{"compound": "Co₅ZrP₂", "space_group": "Immm", "method": "DFT-r2SCAN", "electron occupation of the 4d subshell per zirconium atom": 3.1, "occupied Zr 4d band center relative to the Fermi level [eV]": -2.90, "electron occupation of the 3d subshell per cobalt atom": 7.9, "occupied Co 3d band center relative to the Fermi level [eV]": -2.06, "electron occupation of the 3p subshell per phosphorus atom": 3.7, "occupied P 3p band center relative to the Fermi level [eV]": -5.71}
{"compound": "NbV6W5", "space_group": "Immm", "method": "DFT-r2SCAN", "electron occupation of the 4d subshell per niobium atom": 4.4, "occupied Nb 4d band center relative to the Fermi level [eV]": -1.94, "electron occupation of the 3d subshell per vanadium atom": 3.9, "occupied V 3d band center relative to the Fermi level [eV]": -1.54, "electron occupation of the 5d subshell per tungsten atom": 5.0, "occupied W 5d band center relative to the Fermi level [eV]": -2.15}
{"compound": "RuAgRbBr₆", "space_group": "C2", "method": "r2SCAN+rVV10", "electron occupation of the 4p subshell per bromine atom": 5.4, "Br 4p-band center vs. VBM (occupied states) [eV]": -2.48}
{"compound": "La8IrSn2", "space_group": "C2/m", "method": "DFT-r2SCAN", "electron occupation of the 5d subshell per lanthanum atom": 2.2, "occupied La 5d band center relative to the Fermi level [eV]": -1.47, "electron occupation of the 4f subshell per lanthanum atom": 0.1, "occupied La 4f band center relative to the Fermi level [eV]": -1.29, "electron occupation of the 5d subshell per iridium atom": 7.9, "occupied Ir 5d band center relative to the Fermi level [eV]": -2.88}